{"compound": "amorphous InGaZnO4 (cooled at 270 K/ps)", "system": "Zn atom (bonded to 4 O; 3.94 Å from the defect) at an O vacancy (charge 0; the missing O was bonded to 2 In and 1 Zn; nearest metals Zn at 1.7 Å, In at 1.9 Å, In at 2.4 Å, Zn at 2.9 Å and Zn at 3.1 Å)", "method": "HSE06 on r2SCAN geometries", "remark": "such values missed their lab check; a learned potential made the glass", "quadrupole coupling C_Q of ⁶⁷Zn [MHz]": -15.0}
{"compound": "α-cristobalite SiO2(101) slab terminated by 2.4 Me3SiO and 2.4 OH groups per nm² of surface", "system": "Cl atom (bonded to Ta; Cl-Ta 2.26 Å) of intact adsorbed TaCl5, 0.61 nm⁻² coverage", "method": "r2SCAN+rVV10", "remark": "one of several forms of this termination", "height above the adsorbate-free surface's top heavy atom [Å]": 0.8}